DFT results

Calculations on an O atom (bonded to 2 In and 2 Zn; 3.28 Å from the defect) at an O vacancy holding one H (charge -1; as H on metal; the missing O was bonded to 2 In and 2 Zn; nearest metals In at 1.9 Å, Zn at 2.1 Å, Zn at 2.1 Å, In at 2.2 Å and Zn at 3.5 Å) in amorphous In-Zn-O with In:Zn = 1:2 with DFT-r2SCAN (remark: such values missed their lab check; a learned potential made the glass; it may ionize in a larger cell; metals trap two of the electrons, and in HSE06 such forms are almost never as stable as charge +1; the sign means little, as η is near 1) yield a ¹⁷O NMR quadrupolar coupling parameter C_Q of 2.35 MHz and an electric-field-gradient (EFG) asymmetry η of 0.93.
Calculations on an O atom (bonded to 1 In and 2 Ga; 2.55 Å from the defect) at an O vacancy holding one H (charge +1; as H on metal; the missing O was bonded to 2 In and 2 Ga; nearest metals Ga at 1.9 Å, In at 2.3 Å, Ga at 2.4 Å, In at 2.5 Å and Ga at 3.4 Å) in amorphous In-Ga-O with In:Ga = 3:1 with DFT-r2SCAN (remark: such values missed their lab check; a learned potential made the glass; the structure isn't a minimum in HSE06; includes a lasting rearrangement of the glass; the sign means little, as η is near 1) yield a ¹⁷O NMR quadrupolar coupling parameter C_Q of 5.03 MHz and an electric-field-gradient (EFG) asymmetry η of 1.
Calculations on an O atom (bonded to 3 In and 1 Zn at 1.93 to 2.39 Å) in amorphous In-Zn oxide (In:Zn = 2:1) (defect-free, quenched sample 5) with HSE06 on r²SCAN geometries (remark: such values missed their lab check; a learned potential made the glass) yield a ¹⁷O NMR quadrupolar coupling parameter C_Q of 2.79 MHz.
Calculations on an O atom (bonded to 4 Ga; 3.81 Å from the defect) at an O vacancy holding one H (charge +1; as H on metal; the missing O was bonded to 3 Ga; nearest metals Ga at 1.9 Å, Ga at 2.0 Å, Ga at 2.1 Å, Ga at 3.0 Å and Ga at 3.5 Å) in amorphous Ga-Zn-O with Ga:Zn = 5:1 with HSE06 on r²SCAN geometries (remark: such values missed their lab check; a learned potential made the glass) yield a ¹⁷O NMR quadrupolar coupling parameter C_Q of 1.85 MHz.
With HSE06 on r²SCAN geometries, we obtain for an O atom (bonded to 2 In and 1 Ga at 1.82 to 2.23 Å) in amorphous phase of In-Ga-Zn-O with 2:3:1 cation stoichiometry (quenched structure 7, no defects) (remark: such values missed their lab check; a learned potential made the glass) a ¹⁷O NMR quadrupolar coupling parameter C_Q of -3.31 MHz.
Calculations on an O atom (bonded to 1 Ga and 3 Zn; 2.87 Å from the defect) at an O vacancy holding one H (charge +1; as H on metal; the missing O was bonded to 1 Ga and 3 Zn; nearest metals Ga at 1.8 Å, Zn at 2.0 Å, Zn at 2.3 Å, Zn at 3.1 Å and Ga at 3.4 Å) in amorphous Ga-Zn-O with Ga:Zn = 1:2 with LAK on r²SCAN geometries (remark: such values missed their lab check; a learned potential made the glass; includes a lasting rearrangement of the glass) yield a ¹⁷O NMR quadrupolar coupling parameter C_Q of -2.80 MHz.
With HSE06 on r²SCAN geometries, we obtain for an O atom (bonded to 1 In, 1 Ga and 1 Zn; 3.03 Å from the defect) at an O vacancy holding two H (charge +2; as one H on metal and a hydroxyl; the missing O was bonded to 1 In, 1 Ga and 2 Zn; nearest metals Ga at 1.9 Å, Zn at 2.0 Å, In at 2.6 Å, Ga at 3.3 Å and Zn at 3.5 Å) in amorphous In-Ga-Zn oxide (In:Ga:Zn = 1:1:4) (remark: such values missed their lab check; a learned potential made the glass; the structure isn't a minimum in HSE06; the sign means little, as η is near 1) a ¹⁷O NMR quadrupolar coupling parameter C_Q of -4.76 MHz.
With DFT-r2SCAN, we obtain for an O atom (neighbours Zn at 1.85 Å (which has 3 O), Ga at 1.85 Å (4 O), Zn at 2.00 Å (4 O), Zn at 2.40 Å (4 O); 3.93 Å from the defect) at an O vacancy (charge +2; the missing O was bonded to 1 In and 3 Zn; nearest metals Zn at 2.2 Å, In at 2.3 Å, Zn at 2.3 Å, Zn at 2.9 Å and Zn at 3.7 Å) in amorphous phase of In-Ga-Zn-O with 5:1:6 cation stoichiometry (remark: such values missed their lab check; a learned potential made the glass; includes a lasting rearrangement of the glass) a ¹⁷O NMR quadrupolar coupling parameter C_Q of -3.22 MHz and an electric-field-gradient (EFG) asymmetry η of 0.40.
With LAK on r²SCAN geometries, we obtain for an O atom (bonded to 1 In, 1 Ga and 1 Zn; 2.74 Å from the defect) at an O vacancy with one H 3.5 Å away (charge -1; as H on metal; the missing O was bonded to 1 Ga and 3 Zn; the metals nearest to the vacant site are Zn at 1.5 Å, Ga at 1.7 Å, Zn at 2.0 Å, In at 3.3 Å and Ga at 3.5 Å) in amorphous phase of In-Ga-Zn-O with 3:2:1 cation stoichiometry (remark: such values missed their lab check; a learned potential made the glass; metals trap two of the electrons, and in HSE06 such forms are almost never as stable as charge +1) a ¹⁷O NMR quadrupolar coupling parameter C_Q of 3.26 MHz.
Calculations on an O atom (bonded to 1 In and 3 Zn; to 1 In and 2 Zn without the defect; 3.93 Å from the defect) at interstitial H (charge +1; as a hydroxyl; nearest metals Zn at 2.2 Å, Zn at 2.3 Å, Zn at 2.5 Å, Zn at 2.7 Å and Zn at 2.7 Å) in amorphous In-Zn oxide (In:Zn = 1:3) with DFT-r2SCAN (remark: such values missed their lab check; a learned potential made the glass) yield a ¹⁷O NMR quadrupolar coupling parameter C_Q of 3.62 MHz and an electric-field-gradient (EFG) asymmetry η of 0.09.
With DFT-r2SCAN, we obtain for an O atom (bonded to 2 Ga and 1 Zn; 3.54 Å from the defect) at an O vacancy holding one H (charge +1; as H on metal; the missing O was bonded to 2 Ga and 1 Zn; nearest metals Ga at 1.7 Å, Zn at 3.0 Å, Ga at 3.0 Å, Ga at 3.2 Å and Ga at 3.5 Å) in amorphous Ga-Zn-O with Ga:Zn = 2:1 (remark: such values missed their lab check; a learned potential made the glass; includes a lasting rearrangement of the glass) a ¹⁷O NMR quadrupolar coupling parameter C_Q of 5.35 MHz and an electric-field-gradient (EFG) asymmetry η of 0.45.
With DFT-r2SCAN, we obtain for an O atom (bonded to 3 In at 2.11 to 2.13 Å) in amorphous phase of In-Ga-Zn-O with 3:1:1 cation stoichiometry (quenched structure 8, no defects) (remark: such values missed their lab check; a learned potential made the glass) a ¹⁷O NMR quadrupolar coupling parameter C_Q of 4.88 MHz and an electric-field-gradient (EFG) asymmetry η of 0.39.
With LAK on r²SCAN geometries, we obtain for an O atom (bonded to 3 In; 2.69 Å from the defect) at an O vacancy holding one H (charge -1; as H on metal; the missing O was bonded to 1 In, 1 Ga and 2 Zn; nearest metals Zn at 1.6 Å, Ga at 1.7 Å, Zn at 2.0 Å, In at 2.6 Å and Zn at 3.2 Å) in amorphous In-Ga-Zn oxide (In:Ga:Zn = 4:2:3) (remark: such values missed their lab check; a learned potential made the glass; it may ionize in a larger cell; metals trap two of the electrons, and in HSE06 such forms are almost never as stable as charge +1) a ¹⁷O NMR quadrupolar coupling parameter C_Q of 5.40 MHz.
With DFT-r2SCAN, we obtain for an O atom (bonded to 2 Ga and 1 Zn; 3.01 Å from the defect) at interstitial H (charge -1; as H on metal; nearest metals Zn at 1.6 Å, In at 1.9 Å, Ga at 3.4 Å, Zn at 3.5 Å and Zn at 3.5 Å) in amorphous phase of In-Ga-Zn-O with 2:1:2 cation stoichiometry (remark: such values missed their lab check; a learned potential made the glass; usually not the lowest form at this charge) a ¹⁷O NMR quadrupolar coupling parameter C_Q of 4.82 MHz and an electric-field-gradient (EFG) asymmetry η of 0.42.
With DFT-r2SCAN, we obtain for an O atom (bonded to 2 In, 1 Ga and 1 Zn; 3.11 Å from the defect) at an O vacancy (charge +2; the missing O was bonded to 2 In and 1 Ga; nearest metals In at 2.0 Å, Ga at 2.1 Å, In at 2.7 Å, Zn at 3.1 Å and Ga at 3.1 Å) in amorphous phase of In-Ga-Zn-O with 4:1:1 cation stoichiometry (remark: such values missed their lab check; a learned potential made the glass) a ¹⁷O NMR quadrupolar coupling parameter C_Q of 1.79 MHz and an electric-field-gradient (EFG) asymmetry η of 0.52.
Calculations on an O atom (bonded to 3 Ga; 2.69 Å from the defect) at an O vacancy with one H 3.7 Å away (charge -1; as H on metal; the missing O was bonded to 1 In and 2 Ga; the metals nearest to the vacant site are In at 1.5 Å, In at 2.0 Å, In at 2.4 Å, In at 3.3 Å and Ga at 3.3 Å) in amorphous In-Ga oxide (In:Ga = 1:1) with LAK on r²SCAN geometries (remark: such values missed their lab check; a learned potential made the glass; it may ionize in a larger cell; metals trap two of the electrons, and in HSE06 such forms are almost never as stable as charge +1) yield a ¹⁷O NMR quadrupolar coupling parameter C_Q of 5.72 MHz.